First-principles data

Crystal & Space group & Theory & Result \\
\hline
Cs3MgH5 & I4/mcm & r²SCAN & average volume of cesium atoms by Bader partitioning 40.0 Å³; average volume of magnesium atoms by Bader partitioning 7.2 Å³; average volume of hydrogen atoms by Bader partitioning 18.8 Å³ \\
titanium silicide (Ti$_5$Si$_4$) & P4$_1$2$_1$2 & r²SCAN & average volume of titanium atoms by Bader partitioning 10.7 Å³; average volume of silicon atoms by Bader partitioning 20.6 Å³ \\
C3H9NOSi & P21/c & r2SCAN+rVV10 & average volume of nitrogen atoms by Bader partitioning 14.3 Å³; average volume of hydrogen atoms by Bader partitioning 8.6 Å³; average volume of silicon atoms by Bader partitioning 5.0 Å³; average volume of carbon atoms by Bader partitioning 9.4 Å³; average volume of oxygen atoms by Bader partitioning 14.1 Å³ \\
triclinic RbAg2IrCl8 & P-1, No. 2 & r2SCAN+rVV10 & average volume of rubidium atoms by Bader partitioning 27.6 Å³; average volume of silver atoms by Bader partitioning 18.4 Å³; average volume of iridium atoms by Bader partitioning 13.9 Å³; average volume of chlorine atoms by Bader partitioning 27.2 Å³ \\
Ag2Zn3Al3 & C2/m & r²SCAN & average volume of silver atoms by Bader partitioning 20.5 Å³; average volume of zinc atoms by Bader partitioning 15.6 Å³; average volume of aluminum atoms by Bader partitioning 13.4 Å³ \\
intermetallic Y$_2$AgIn$_3$ & Fmmm & r²SCAN & average volume of yttrium atoms by Bader partitioning 18.0 Å³; average volume of silver atoms by Bader partitioning 25.5 Å³; average volume of indium atoms by Bader partitioning 28.4 Å³ \\
scandium niobium boride (ScNbB$_4$) & Immm & r²SCAN & average volume of scandium atoms by Bader partitioning 8.8 Å³; average volume of niobium atoms by Bader partitioning 12.2 Å³; average volume of boron atoms by Bader partitioning 9.0 Å³ \\
manganese ruthenium arsenide (MnRuAs) & Pnma & r²SCAN & average volume of manganese atoms by Bader partitioning 11.8 Å³; average volume of ruthenium atoms by Bader partitioning 16.8 Å³; average volume of arsenic atoms by Bader partitioning 16.4 Å³ \\